Simulation summary

compound	case	functional	remark	mean bond distance of the stretching bonds [Å]
α-cristobalite SiO2(101) with 4.9 single silanols per nm²	band of the Si-O stretch of O bonded to Mo and Si (mixed with the Mo-O stretch of O bonded to Mo and Si; one mode per cell) at the reacting site after the step O-MoOCl3* + NH3 → O-MoOCl2(NH2)* + HCl (earlier: MoOCl4 binds at O-H and loses Cl as HCl), 1.6 nm² cell	rev-vdW-DF2	the product may have lower forms	1.634